{"formula": "TaRu3", "sg": "I4/mmm, no. 139", "case": "99Ru Mössbauer effect", "xc": "DFT (r2SCAN)", "average isomer shift relative to Ru metal [mm/s]": 0.02}
{"formula": "Y3Ru3Ga8", "sg": "Immm, no. 71", "case": "99Ru Mössbauer effect", "xc": "DFT (r2SCAN)", "average isomer shift relative to Ru metal [mm/s]": -0.39}
{"formula": "Y8Ru3Au2", "sg": "Cmmm", "case": "99Ru Mössbauer spectrum", "xc": "DFT (r2SCAN)", "average isomer shift relative to Ru metal [mm/s]": 0.07}
{"formula": "LaRu2P", "sg": "Cmcm, no. 63", "case": "99Ru Mössbauer effect", "xc": "DFT (r2SCAN)", "average isomer shift relative to Ru metal [mm/s]": -0.12}
{"formula": "La2Ru3Ge5", "sg": "Ibam, no. 72", "case": "99Ru Mössbauer effect", "xc": "DFT (r2SCAN)", "average isomer shift relative to Ru metal [mm/s]": -0.45}
{"formula": "Mg2Ru5P3", "sg": "Cmc21", "case": "99Ru Mössbauer spectrum", "xc": "DFT (r2SCAN)", "average isomer shift relative to Ru metal [mm/s]": -0.44}
{"formula": "Ru3RhGa4", "sg": "Pmmm, no. 47", "case": "99Ru Mössbauer effect", "xc": "DFT (r2SCAN)", "average isomer shift relative to Ru metal [mm/s]": -0.60}
{"formula": "MoRu2", "sg": "P63/mmc, no. 194", "case": "99Ru Mössbauer effect", "xc": "DFT (r2SCAN)", "average isomer shift relative to Ru metal [mm/s]": 0.19}
{"formula": "Mg2Ru5GeB2", "sg": "P4/mbm, no. 127", "case": "99Ru Mössbauer effect", "xc": "DFT (r2SCAN)", "average isomer shift relative to Ru metal [mm/s]": -0.34}
{"formula": "NbCoRu", "sg": "C2/m, no. 12", "case": "99Ru Mössbauer effect", "xc": "DFT (r2SCAN)", "average isomer shift relative to Ru metal [mm/s]": 0.07}
{"formula": "TaV2Ru3", "sg": "P4/mmm, no. 123", "case": "99Ru Mössbauer effect", "xc": "DFT (r2SCAN)", "average isomer shift relative to Ru metal [mm/s]": 0.08}
{"formula": "Ru6Ga5Al", "sg": "Cmmm", "case": "99Ru Mössbauer spectrum", "xc": "DFT (r2SCAN)", "average isomer shift relative to Ru metal [mm/s]": -0.55}